revPBE run on GdCl3 (gadolinium trichloride) (space group P6_3/m, hexagonal), (0001) surface, 8.1 Å thin film (remark: doubtful: it includes the strain energy of another functional's geometry) finished: E_surf = -0.38 J m⁻²
rev-vdW-DF2 run on hexagonal moly disilicide, (0001) surface, 6.6 Å thin film (remark: doubtful: it includes the strain energy of another functional's geometry) finished: E_surf = 2.36 J m⁻²
DFT (PBEsol) run on ZrPtSi (space group Pnma), (010) surface, 3.9 Å film (remark: doubtful: it includes the strain energy of another functional's geometry) finished: E_surf = 2.37 J m⁻²
DFT (LDA) run on Ni3Fe2 (space group C2/m, monoclinic), (100) surface, 10.6 Å thin film finished: E_surf = 3.02 J m⁻²
PET-OMat-S (machine-learned potential) run on NbTaCN (space group R3m, rhombohedral), (11-20) surface, 6.3 Å thin film finished: E_surf = 2.48 J m⁻²
DFT (PBEsol) run on AlInPAs (space group R3m, rhombohedral), (11-20) surface, 8.2 Å thin film (remark: doubtful: it includes the strain energy of another functional's geometry) finished: E_surf = 0.63 J m⁻²
DFT (PBEsol) run on Cd5SeTe4 (space group R3m, rhombohedral), (010) surface, 6.9 Å thin film (remark: doubtful: it includes the strain energy of another functional's geometry) finished: E_surf = 0.29 J m⁻²
DFT (PBEsol) run on D03 NiFe3, (110) surface, 4.0 Å thin film finished: E_surf = 2.44 J m⁻²
PET-OMAD-S (machine-learned potential) run on Li3Hg (space group Fm-3m, cubic), (110) surface, 4.6 Å thin film finished: E_surf = 0.55 J m⁻²
DFT (PBE) run on Ti2C (dititanium carbide) (space group Fd-3m, cubic), (001) surface, 8.6 Å thin film finished: E_surf = 1.92 J m⁻²
PET-OMat-S+D3(BJ) (machine-learned potential) run on AlGa2As2Sb (space group I-4m2, tetragonal), (100) surface, 6.3 Å thin film finished: E_surf = 0.81 J m⁻²
MACE-MPA-0 (machine-learned potential) run on WSiC2 (space group Pmn21), (010) surface, 6.6 Å film finished: E_surf = 3.02 J m⁻²
DFT (PBEsol) run on CrF2 (chromous fluoride) (space group P2_1/c, monoclinic), (010) surface, 4.6 Å thin film finished: E_surf = 0.85 J m⁻²
PBE+D4 run on InGa2AsSb2 (space group P3m1), (11-20) surface, 8.6 Å film (remark: doubtful: it includes the strain energy of another functional's geometry) finished: E_surf = 0.65 J m⁻²
revPBE run on Cd3Ca (space group Pm-3m, cubic), (111) surface, 13.2 Å thin film finished: E_surf = 0.50 J m⁻²
vdW-DF run on NiRuGeSi (space group P2_1, monoclinic), (100) surface, 14.0 Å thin film (remark: doubtful: it includes the strain energy of another functional's geometry) finished: E_surf = 1.21 J m⁻²